Task: estimate the rev-vdW-DF2//r2SCAN+rVV10 result for the reaction [C6H7N]* + HfCl4 → [C6H7N]·HfCl4 at a full inhibitor layer of aniline (bound by aniline → aniline*; 3.3 per nm²) on non-crystalline HfO2 with an areal fluorine density of 6.7 atoms nm⁻² (1.19 nm² supercell) (remark: not checked against measurements; one patch of a glass that a learned potential made; the slab has a lower form).
Answer: ΔE_rxn (separated reactants → adsorbed products) -0.25 eV and ΔEr for non-interacting reactants going to non-interacting products 0.75 eV